First-principles data

We ran PBE0-D3(BJ)//ωB97X-D3(BJ) on the gas-phase ion-pair formation e⁻ + YH(tBu)2 → YH(tBu)⁺ + tBu⁻ + e⁻ (remark: not checked against measurements) and found that its thermochemical threshold energy at 0 K is 7.97 eV. When the gas-phase dissociative ionization e⁻ + SnCl2(OiPr) → SnCl2 + OiPr⁺ (rearranged) + 2 e⁻ is calculated with CCSD(T)//ωB97X-D3(BJ) (remark: not checked against measurements), the thermochemical threshold energy at 0 K is 7.15 eV. We ran CCSD(T)//ωB97X-D3(BJ) on the gas-phase ion-pair formation e⁻ + BMe2(CH2Ph) → BMe2⁺ + CH2Ph⁻ + e⁻ (remark: not checked against measurements) and found that its thermochemical threshold energy at 0 K is 9.09 eV. When the gas-phase DI process e⁻ + TiCl3(O2CH) → 2e⁻ + TiCl3⁺ + O2CH is calculated with CCSD(T)//ωB97X-D3(BJ) (remark: not checked against measurements; some of this molecule's thresholds have a large triples correction), the thermochemical threshold energy at 0 K is 13.18 eV. We ran CCSD(T)//ωB97X-D3(BJ) on the gas-phase dissociative electron attachment e⁻ + Sn(vinyl)3 → Sn(vinyl)2⁻ + C2H3 (remark: not checked against measurements) and found that its thermochemical threshold energy at 0 K is 0.82 eV. We ran B2GP-PLYP-D3(BJ)//ωB97X-D3(BJ) on the gas-phase dissociative electron attachment e⁻ + LaH(OiPr)2 → LaH(OiPr) + OiPr⁻ (remark: not checked against measurements) and found that its thermochemical threshold energy at 0 K is 3.11 eV. When the gas-phase dissociative ionization e⁻ + BCl2(OSiMe3) → BCl(OSiMe3)⁺ + Cl + 2 e⁻ is calculated with CCSD(T)//ωB97X-D3(BJ) (remark: not checked against measurements), the thermochemical threshold energy at 0 K is 11.06 eV. We ran B2GP-PLYP-D3(BJ)//ωB97X-D3(BJ) on the gas-phase dissociative ionization e⁻ + Hf(NMe2)3(NSi2H6) → Hf(NMe2)3 + NSi2H6⁺ (rearranged) + 2 e⁻ (remark: not checked against measurements) and found that its thermochemical threshold energy at 0 K is 11.03 eV. We ran ωB97M-V//ωB97X-D3(BJ) on the gas-phase dissociative electron attachment e⁻ + YCl3(PMe3) → YCl3⁻ + PMe3 (remark: not checked against measurements) and found that its thermochemical threshold energy at 0 K is -0.01 eV. When the gas-phase dissociative ionization e⁻ + SbH2(SMe) → SbH2 + SMe⁺ (rearranged) + 2 e⁻ is calculated with ωB97M-V//ωB97X-D3(BJ) (remark: not checked against measurements), the thermochemical threshold energy at 0 K is 10.19 eV. We ran CCSD(T)//ωB97X-D3(BJ) on TaCl4(NH3)⁻ formation by electron attachment to gas-phase TaCl5(NH3) with loss of a neutral chlorine atom (remark: not checked against measurements) and found that its thermochemical threshold energy at 0 K is 2.18 eV. When the gas-phase ion-pair formation e⁻ + ZnMe(tBu) → ZnMe⁻ + tBu⁺ + e⁻ is calculated with CCSD(T)//ωB97X-D3(BJ) (remark: not checked against measurements), the thermochemical threshold energy at 0 K is 8.75 eV. We ran r2SCAN-D4//ωB97X-D3(BJ) on the gas-phase dissociative ionization SiCl3(hfac) + e⁻ → SiCl3 + hfac⁺ (rearranged) + 2 e⁻ (hfac: hexafluoroacetylacetonato) (remark: not checked against measurements) and found that its thermochemical threshold energy at 0 K is 13.98 eV. When the gas-phase dissociative electron attachment e⁻ + TiCp(NMe2) → Ti(NMe2)⁻ + Cp is calculated with CCSD(T)//ωB97X-D3(BJ) (remark: not checked against measurements), the thermochemical threshold energy at 0 K is 3.76 eV. When the gas-phase dissociative electron attachment e⁻ + Sn(OH)(iPr-amd) → Sn(OH)⁻ + iPr-amd (iPr-amd: N,N'-diisopropylacetamidinato) is calculated with r2SCAN-D4//ωB97X-D3(BJ) (remark: not checked against measurements), the thermochemical threshold energy at 0 K is 2.48 eV. When the gas-phase dissociative ionization e⁻ + CoCp(CO)(NMe3) → CoCp(CO) + NMe3⁺ + 2 e⁻ is calculated with ωB97M-V//ωB97X-D3(BJ) (remark: not checked against measurements; a ground state's spin is unsure), the thermochemical threshold energy at 0 K is 8.39 eV. We ran CCSD(T)//ωB97X-D3(BJ) on the gas-phase dissociative electron attachment e⁻ + GeMe2(NMe2) → GeMe(NMe2)⁻ + CH3 (remark: not checked against measurements) and found that its thermochemical threshold energy at 0 K is 1.36 eV. We ran CCSD(T)//ωB97X-D3(BJ) on the gas-phase dissociative electron attachment e⁻ + VCpF → VCp⁻ + F (remark: not checked against measurements; a ground state's spin is unsure) and found that its thermochemical threshold energy at 0 K is 6.39 eV. We ran CCSD(T)//ωB97X-D3(BJ) on the gas-phase dissociative ionization e⁻ + AlH2(NiPr2) → AlH2⁺ + NiPr2 + 2 e⁻ (remark: not checked against measurements) and found that its thermochemical threshold energy at 0 K is 11.14 eV. We ran r2SCAN-D4//ωB97X-D3(BJ) on the gas-phase dissociative ionization e⁻ + LaCl3(PMe3) → LaCl2(PMe3)⁺ + Cl + 2 e⁻ (remark: not checked against measurements) and found that its thermochemical threshold energy at 0 K is 10.48 eV. We ran CCSD(T)//ωB97X-D3(BJ) on the gas-phase dissociative ionization e⁻ + TiCl3(SMe) → TiCl3 + SMe⁺ (rearranged) + 2 e⁻ (remark: not checked against measurements; some of this molecule's thresholds have a large triples correction) and found that its thermochemical threshold energy at 0 K is 10.75 eV. When the gas-phase dissociative ionization e⁻ + BCpMe2 → BCpMe⁺ + CH3 + 2 e⁻ is calculated with CCSD(T)//ωB97X-D3(BJ) (remark: not checked against measurements), the thermochemical threshold energy at 0 K is 8.64 eV. When the gas-phase dissociative ionization e⁻ + SiMe3(OiPr) → SiMe3⁺ + OiPr + 2 e⁻ is calculated with CCSD(T)//ωB97X-D3(BJ) (remark: not checked against measurements), the thermochemical threshold energy at 0 K is 11.46 eV. When the gas-phase ion-pair formation e⁻ + ZnMe(SiMe3) → ZnMe⁻ + SiMe3⁺ + e⁻ is calculated with CCSD(T)//ωB97X-D3(BJ) (remark: not checked against measurements), the thermochemical threshold energy at 0 K is 8.41 eV.